Ag2Cu5 in I4/mmm; EAM (force field) (remark: without LO-TO splitting); highest phonon wavenumber at q = 0 (without LO–TO splitting) 248 cm-1
cubic Cr4AgZnTe8 in No. 216; MS0 (remark: doubtful: it includes the strain energy of another functional's geometry); ΔE_f -0.39 eV/atom